DFT results

| formula | space group | case | method | remark | ³³S Fermi contact hyperfine coupling [MHz] | anisotropic ³³S hyperfine parameter b (A∥ = a + 2b) [MHz] |
|---|---|---|---|---|---|---|
| alpha-quartz SiO2 | P3221 | Ga on Si's site next to S on O's site, charge +2, spin 1/2, about C1 symmetry, nucleus: S with 1 O at 1.58 Å and 1 Si at 2.35 Å, part of the defect and with the most spin | DD-PBE0 on HSE06 geometries | the isotropic part lacks core polarization | 50.4 | 83.2 |